{"compound": "Ga2TeSe2", "space_group": "I41md", "method": "r2SCAN+rVV10", "shear modulus [GPa]": 20, "Young's modulus [GPa]": 48}
{"compound": "Tl3LaO6", "space_group": "Ia-3", "method": "r²SCAN", "shear modulus [GPa]": 28, "Young's modulus [GPa]": 77}
{"compound": "Mg6BaGe2", "space_group": "P4/mmm", "method": "r²SCAN", "shear modulus [GPa]": 34, "Young's modulus [GPa]": 82}
{"compound": "Ni5MnP", "space_group": "P4/mmm", "method": "r²SCAN", "shear modulus [GPa]": 88, "Young's modulus [GPa]": 230}
{"compound": "Ir5Ru3", "space_group": "I-4m2", "method": "r²SCAN", "shear modulus [GPa]": 245, "Young's modulus [GPa]": 600}
{"compound": "Nb4RbO6", "space_group": "P4/mmm", "method": "r²SCAN", "shear modulus [GPa]": 113, "Young's modulus [GPa]": 284}
{"compound": "ordered Mg0.5Zn0.5O", "space_group": "Pmc21", "method": "r2SCAN+rVV10", "shear modulus [GPa]": 45, "Young's modulus [GPa]": 121}
{"compound": "alpha-PbO2-type GeO2", "space_group": "Pbcn", "experiment": "GeO2 (amorphous, glass): Young's modulus 43.3 GPa; GeO2 (amorphous, vitreous): shear modulus 18.1 GPa (298 K)", "method": "GGA-PBEsol", "shear modulus [GPa]": 133, "Young's modulus [GPa]": 337}